ωB97M-V/SMD//B3LYP-D4 run on first transition state in the aqueous cleavage of the Si-O bond of Si(CH3)(OH)2-OSiH3 (a cluster model of a low-k organosilicate) by H2O2 (keeping its O-O bond), 3 further explicit waters, etchant at 1 mol/L, associative path; at this point: Si-O forms and 2 H transfers finished: Si-O Wiberg bond order (bond to the leaving group) = 0.57, intrinsic atomic orbital (IAO) charge on the Si center = 1.76 e, IAO charge on the leaving O = -1.04 e, Wiberg bond order (WBO) of the forming silicon–oxygen bond = 0.41
ωB97M-V/SMD//B3LYP-D4 run on transition state 1 of the SiF3-OSi(OH)3 + HF2⁻ reaction in water (Si–O scission, cluster model of SiO2), no further explicit waters, etchant at 1 mol/L, associative path; at this point: Si-F forms and H transfer finished: Si-O Wiberg bond order (bond to the leaving group) = 0.77, intrinsic atomic orbital (IAO) charge on the Si center = 2.11 e, IAO charge on the leaving O = -1.02 e, Wiberg bond order (WBO) of the forming silicon–fluorine bond = 0.14
ωB97M-V/SMD//B3LYP-D4 run on first transition state in the aqueous cleavage of the Si-O bond of Si(OSiH3)2(OH)-OH (a cluster model of SiO2) by OH⁻, 3 further explicit waters, etchant at 1 mol/L, associative path; at this point: Si-O forms and H transfer finished: Si-O Wiberg bond order (bond to the leaving group) = 0.73, intrinsic atomic orbital (IAO) charge on the Si center = 1.88 e, IAO charge on the leaving O = -0.90 e, Wiberg bond order (WBO) of the forming silicon–oxygen bond = 0.21
ωB97M-V/SMD//B3LYP-D4 run on the second transition state in the aqueous cleavage of the Si-O bond of Si(CH2Cl)(CH3)2-OSiH3 (a cluster model of a silylated oxide or low-k film) by HF, 3 further explicit waters, etchant at 1 mol/L, associative path; at this point: Si-O breaks and 2 H transfers finished: Si-O Wiberg bond order (bond to the leaving group) = 0.47, intrinsic atomic orbital (IAO) charge on the Si center = 1.54 e, IAO charge on the leaving O = -1.00 e
ωB97M-V/SMD//B3LYP-D4 run on transition state 3 of the SiF3-OSiF3 + HF2⁻ reaction in water (Si–O scission pathway, cluster model of SiO2), 3 further explicit waters, etchant at 1 mol/L, associative path; at this point: Si-O breaks and H transfer finished: Si-O Wiberg bond order (bond to the leaving group) = 0.04, intrinsic atomic orbital (IAO) charge on the Si center = 2.08 e, IAO charge on the leaving O = -0.94 e
ωB97M-V/SMD//B3LYP-D4 run on TS2 of aqueous OH⁻ etching of the Si-O bond in Si(CH3)(OH)2-OSiH3, a low-k organosilicate glass cluster, 6 further explicit waters, etchant at 1 mol/L, associative path; at this point: Si-O breaks finished: Si-O Wiberg bond order (bond to the leaving group) = 0.26, intrinsic atomic orbital (IAO) charge on the Si center = 1.78 e, IAO charge on the leaving O = -1.03 e
ωB97M-V/SMD//B3LYP-D4 run on second intermediate of the SiF3–OSi(OH)3 cluster (modelling SiO2) during acid hydrolysis of its Si–O bond with H3O⁺ in water, 2 further explicit waters, etchant at 1 mol/L, associative path; at this point: adduct finished: Si-O Wiberg bond order (bond to the leaving group) = 0.60, intrinsic atomic orbital (IAO) charge on the Si center = 1.98 e, IAO charge on the leaving O = -1.04 e
ωB97M-V/SMD//B3LYP-D4 run on second transition state in the aqueous cleavage of the Si-O bond of Si(CF3)(OH)2-OSiH3 (a cluster model of a low-k film or a silane's monolayer) by HF with H3O⁺, 3 further explicit waters, etchant at 1 mol/L, its parts already together, associative path; at this point: H transfer finished: Si-O Wiberg bond order (bond to the leaving group) = 0.45, intrinsic atomic orbital (IAO) charge on the Si center = 1.79 e, IAO charge on the leaving O = -0.91 e
ωB97M-V/SMD//B3LYP-D4 run on third transition state in the aqueous cleavage of the Si-O bond of SiF3-OAl(OH)2(H2O) (a cluster model of a silicate of Al) by F⁻, 3 further explicit waters, etchant at 1 mol/L, associative path; at this point: Si-O forms finished: Si-O Wiberg bond order (bond to the leaving group) = 0.57, intrinsic atomic orbital (IAO) charge on the Si center = 2.06 e, IAO charge on the leaving O = -0.88 e, Wiberg bond order (WBO) of the forming silicon–oxygen bond = 0.05
ωB97M-V/SMD//B3LYP-D4 run on second intermediate in the aqueous cleavage of the Si-O bond of Si(OH)2-O in the ring Si(OH)2O(SiH2O)3 (a cluster model of SiO2) by two HF, 3 further explicit waters, etchant at 1 mol/L, its parts already together, associative path; at this point: adduct finished: Si-O Wiberg bond order (bond to the leaving group) = 0.69, intrinsic atomic orbital (IAO) charge on the Si center = 1.91 e, IAO charge on the leaving O = -1.01 e, Si-F WBO (newly formed bond) = 0.49
ωB97M-V/SMD//B3LYP-D4 run on the second transition state in the aqueous cleavage of the Si-O bond of Si(OH)3-OPO(OH)2 (a cluster model of phosphosilicate glass) by H2F3⁻, 3 further explicit waters, etchant at 1 mol/L, associative path; at this point: 2 H transfers finished: Si-O Wiberg bond order (bond to the leaving group) = 0.59, intrinsic atomic orbital (IAO) charge on the Si center = 1.92 e, IAO charge on the leaving O = -0.98 e
ωB97M-V/SMD//B3LYP-D4 run on transition state 1 of the Si(OH)F2-OSiH3 + OH⁻ reaction in water (Si–O scission, cluster model of SiO2), no further explicit waters, etchant at 1 mol/L, associative path; at this point: Si-O forms and H transfer finished: Si-O Wiberg bond order (bond to the leaving group) = 0.74, intrinsic atomic orbital (IAO) charge on the Si center = 2.02 e, IAO charge on the leaving O = -1.02 e, Wiberg bond order (WBO) of the forming silicon–oxygen bond = 0.15
ωB97M-V/SMD//B3LYP-D4 run on second transition state in the aqueous acid hydrolysis of the Si-O bond of Si(OH)2F-OSi(OH)3 (a cluster model of SiO2) by H3O⁺, 6 further explicit waters, etchant at 1 mol/L, associative path; at this point: H transfer finished: Si-O Wiberg bond order (bond to the leaving group) = 0.41, intrinsic atomic orbital (IAO) charge on the Si center = 1.93 e, IAO charge on the leaving O = -0.89 e
ωB97M-V/SMD//B3LYP-D4 run on third transition state in the aqueous cleavage of the Si-O bond of SiF3-OTi(OH)3 (a cluster model of a silicate of Ti) by water (helped by H3PO4), 3 further explicit waters, etchant at 1 mol/L, associative path; at this point: Si-O forms finished: Si-O Wiberg bond order (bond to the leaving group) = 0.60, intrinsic atomic orbital (IAO) charge on the Si center = 2.00 e, IAO charge on the leaving O = -0.77 e, Wiberg bond order (WBO) of the forming silicon–oxygen bond = 0.04
ωB97M-V/SMD//B3LYP-D4 run on TS2 (Si(OH)3-OSi(OH)3 + H3PO4, Si–O cleavage, SiO2 cluster model, aq.), 2 further explicit waters, etchant at 1 mol/L, associative path; at this point: H transfer finished: Si-O Wiberg bond order (bond to the leaving group) = 0.44, intrinsic atomic orbital (IAO) charge on the Si center = 1.87 e, IAO charge on the leaving O = -0.92 e
ωB97M-V/SMD//B3LYP-D4 run on second intermediate in the aqueous cleavage of the Si-O bond of SiF3-OZr(OH)3 (a cluster model of a silicate of Zr) by acid hydrolysis with H3O⁺, 3 further explicit waters, etchant at 1 mol/L, associative path; at this point: adduct finished: Si-O Wiberg bond order (bond to the leaving group) = 0.51, intrinsic atomic orbital (IAO) charge on the Si center = 2.03 e, IAO charge on the leaving O = -0.84 e
ωB97M-V/SMD//B3LYP-D4 run on first transition state in the aqueous cleavage of the Si-O bond of Si(OH)2-O in the ring Si(OH)2O(SiH2O)2 (a cluster model of strained SiO2) by H3PO4 with H3O⁺, 3 further explicit waters, etchant at 1 mol/L, its parts already together, associative path; at this point: Si-O forms finished: Si-O Wiberg bond order (bond to the leaving group) = 0.63, intrinsic atomic orbital (IAO) charge on the Si center = 1.89 e, IAO charge on the leaving O = -1.03 e, Wiberg bond order (WBO) of the forming silicon–oxygen bond = 0.27
ωB97M-V/SMD//B3LYP-D4 run on TS4 of Si-O bond breaking in SiF3-OSiH3 (SiO2 cluster model) by H2O in water, 2 further explicit waters, in pure water, associative path; at this point: Si-O breaks finished: Si-O Wiberg bond order (bond to the leaving group) = 0.22, intrinsic atomic orbital (IAO) charge on the Si center = 2.06 e, IAO charge on the leaving O = -0.86 e
ωB97M-V/SMD//B3LYP-D4 run on first transition state in the aqueous cleavage of the Si-O bond of Si(C(CH3)3)(OH)2-OSiH3 (a cluster model of a low-k film or a silane's monolayer) by HF with H3O⁺, 3 further explicit waters, etchant at 1 mol/L, its parts already together, associative path; at this point: Si-F forms and 3 H transfers finished: Si-O Wiberg bond order (bond to the leaving group) = 0.76, intrinsic atomic orbital (IAO) charge on the Si center = 1.78 e, IAO charge on the leaving O = -0.99 e, Wiberg bond order (WBO) of the forming silicon–fluorine bond = 0.18
ωB97M-V/SMD//B3LYP-D4 run on second transition state in the aqueous cleavage of the Si-O bond of Si(CH2CH2CF3)(OH)2-OSiH3 (a cluster model of a low-k film or a silane's monolayer) by water, 3 further explicit waters, in pure water, associative path; at this point: Si-O breaks and H transfer finished: Si-O Wiberg bond order (bond to the leaving group) = 0.41, intrinsic atomic orbital (IAO) charge on the Si center = 1.78 e, IAO charge on the leaving O = -0.94 e
ωB97M-V/SMD//B3LYP-D4 run on intermediate in the aqueous cleavage of the Si-O bond of Si(CH3)(OH)2-OSiH3 (a cluster model of a low-k organosilicate) by H3PO4, 6 further explicit waters, etchant at 1 mol/L, associative path; at this point: adduct (remark: a structure keeps a stray imaginary mode) finished: Si-O Wiberg bond order (bond to the leaving group) = 0.30, intrinsic atomic orbital (IAO) charge on the Si center = 1.77 e, IAO charge on the leaving O = -0.85 e
ωB97M-V/SMD//B3LYP-D4 run on TS1 (Si(OH)F2-OSiH3 + H3PO4, Si–O cleavage, SiO2 cluster model, aq.), 2 further explicit waters, etchant at 1 mol/L, associative path; at this point: Si-O forms finished: Si-O Wiberg bond order (bond to the leaving group) = 0.73, intrinsic atomic orbital (IAO) charge on the Si center = 2.00 e, IAO charge on the leaving O = -1.02 e, Wiberg bond order (WBO) of the forming silicon–oxygen bond = 0.24
ωB97M-V/SMD//B3LYP-D4 run on fourth transition state in the aqueous cleavage of the Si-O bond of Si(OH)2-O in the ring Si(OH)2O(SiH2O)3 (a cluster model of SiO2) by HF, 3 further explicit waters, etchant at 1 mol/L, associative path; at this point: Si-O breaks finished: Si-O Wiberg bond order (bond to the leaving group) = 0.25, intrinsic atomic orbital (IAO) charge on the Si center = 1.95 e, IAO charge on the leaving O = -0.86 e
ωB97M-V/SMD//B3LYP-D4 run on first transition state in the aqueous cleavage of the Si-O bond of Si-OH at a corner of the cage Si4O6, whose other corners bear H (a cluster model of SiO2) by OH⁻, 3 further explicit waters, etchant at 1 mol/L, associative path; at this point: Si-O forms and 2 H transfers finished: Si-O Wiberg bond order (bond to the leaving group) = 0.88, intrinsic atomic orbital (IAO) charge on the Si center = 1.87 e, IAO charge on the leaving O = -0.93 e, Wiberg bond order (WBO) of the forming silicon–oxygen bond = 0.25